Q: What does optB88-vdW//rev-vdW-DF2 give for Si2H6 on Ni-terminated δ-Ni2Si(100), indexed with b < a < c (remark: the same calculation in rev-vdW-DF2 missed its lab check)?
A: The ΔE_ads (negative for stable adsorption) is -2.71 eV and the formation energy ΔEf with respect to gaseous SiH4 and H2 is -2.58 eV.

Task: estimate the RPBE//rev-vdW-DF2 result for CpH* on W(110) (remark: the same calculation in rev-vdW-DF2 missed its lab check).
Answer: ΔE_ads (negative for stable adsorption) -1.24 eV and formation energy ΔEf with respect to gaseous CH4 and H2 5.26 eV

Task: estimate the optB88-vdW//rev-vdW-DF2 result for HCl adsorbed on Ir(111) precovered with 6.8 Cl per nm² (1.03 nm² cell) (remark: the same calculation in rev-vdW-DF2 missed its lab check on clean surfaces; an adsorbed state may be short-lived).
Answer: ΔE_ads (negative for stable adsorption) -0.34 eV

Task: estimate the ωB97M-V//r2SCAN+rVV10 result for AlMe2Cl on clean Cu2O(111) (coverage 0.81 × 10¹⁴ cm⁻², molecular state) (remark: not checked against measurements; counts from the monomer, though the vapour can be largely dimers; the surface is metastable, as it has a lower form; at best metastable, as a reacted form is lower in r2SCAN+rVV10).
Answer: binding energy to the surface (negative if bound) -3.30 eV